FrNaSe (space group P4/nmm) by r²SCAN => volume 35 A^3/atom
Be₂Ge₂PBi₂As (space group P1) by HSE06 => volume 23 A^3/atom